## unpassivated Pt(111) surface, reaction Mo(CO)6 → Mo(CO)5* + CO* (dissociative adsorption), 1.07 nm² cell
RPBE//r2SCAN+rVV10 results
remark: not checked against measurements; its electronic state is in doubt
adsorption energy before reaction (negative if bound): -0.21 eV
reaction energy (from the separated reactants to the product): -0.98 eV
reaction energy (from the separated reactants to the product, at the best site found): -1.11 eV

## vapor-phase ligand metathesis of AlF3 with SiH2I2 giving AlF2I and SiH2FI
CCSD(T)//ωB97X-D3(BJ) results
remark: not checked against measurements
reaction enthalpy at 298 K: -15.8 kJ/mol

## Ni(tmeda)Cl2 adsorbed on Al/Ni-terminated NiAl(110), tmeda: tetramethylethylenediamine
detailed balance with unit sticking on r2SCAN+rVV10//rev-vdW-DF2 results
remark: the same calculation in rev-vdW-DF2 missed its lab check on binding energies; may be bound too weakly, as this method favours another spin
log10 of the desorption rate constant in s⁻¹ (200 °C): 1.9
log10 of the desorption rate constant in s⁻¹ (300 °C): 4.4
log10 of the desorption rate constant in s⁻¹ (400 °C): 6.2

## HfCuGa (P63/mmc), r2SCAN structure
LAK results
remark: the lattice has imaginary phonons at 295 K in one or more functionals
product ρλ of resistivity and mean free path (constant mean free path, along a): 11.3 ×10⁻¹⁶ Ω m²
product ρλ of resistivity and mean free path (constant mean free path, along c): 9.07 ×10⁻¹⁶ Ω m²
product ρλ of resistivity and mean free path (constant mean free path, from the conductivity's mean over directions): 10.5 ×10⁻¹⁶ Ω m²

## NiCp2 adsorbed on bare C54-TiSi2(001), coverage 0.64 per nm², intact
r2SCAN+rVV10 results
remark: partly dissociated, with a bond stretched by over 18%; the thin slab distorts; the surface is metastable, as it has a lower form; a bond of the surface opens
largest change in C-H bond length on adsorption: 0.032 Å

## CH3C(C)CHCCH2 adsorbed on Ru(0001)
r2SCAN+rVV10//rev-vdW-DF2 results
remark: the same calculation in rev-vdW-DF2 missed its lab check
formation energy (against CH4(g) and H2(g)): 4.92 eV

## TiB2 (P6/mmm), H bound to the B vacancy, H next to 1 B
r2SCAN meta-GGA results
remark: rough, from a coarse k-mesh
relaxation volume: 0.0 Å³

## Hf0.5Zr0.5O2:Ga (Pca2₁, 6.25% cation-site substitution, 1.56% of O sites vacant for charge balance), (001) film at -2% biaxial strain, one quasi-random Hf15Zr15Ga2O63 cell
r2SCAN meta-GGA results
remark: not checked against measurements
calculated band gap (counting any defect levels): 4.14 eV

## hydroxylated β-Ga2O3 substrate, (010) face, OH site density 5.8 nm^-2 (terminal) and 5.8 nm^-2 (bridging), reaction O-H* + InMe2(dmp) → O-InMe(dmp)* + CH4 (first ligand exchange; dmp = 3-dimethylaminopropyl), 1.37 nm² cell
RPBE//r2SCAN+rVV10 results
remark: r2SCAN+rVV10 missed its lab check on barriers; a higher saddle may lie on the way; a lower path may exist
activation barrier (from the adsorbed state): 0.61 eV
transition-state energy (relative to the separated reactants): 1.18 eV
overall barrier (largest rise from any state to a later one, desorption included): 1.18 eV

## La,Ta-codoped polar orthorhombic Hf0.5Zr0.5O2 (Pca2₁) with 6.25% La and 6.25% Ta on the cation sites, stress-free, one quasi-random Hf14Zr14La2Ta2O64 cell
HSE06 hybrid DFT results
remark: not checked against measurements
mean optical permittivity: 4.58

## InAs (F-43m) with B on 6.25% of the In sites (1.1×10²¹ cm⁻³), periodic array of neutral dopants, at the undoped r2SCAN+rVV10 lattice, no spin-orbit coupling
LAK on r2SCAN geometries results
remark: not checked against measurements
band velocity relative to the undoped band's (corrected for the array's band folding, conduction band, at the level that one electron per dopant would reach): 0.92
spectral weight kept by the unfolded band (conduction band, at the level that one electron per dopant would reach): 77 %
share of the band on B (conduction band, at the level that one electron per dopant would reach): 5.3 %
share of the band on the replaced atom before doping (conduction band, at the level that one electron per dopant would reach): 3.3 %

## SiCl2 + NH3 dissociation channel of the isolated SiCl2(NH3) molecule
PBE0-D3(BJ)//ωB97X-D3(BJ) results
remark: not checked against measurements
bond dissociation energy at 0 K: 0.94 eV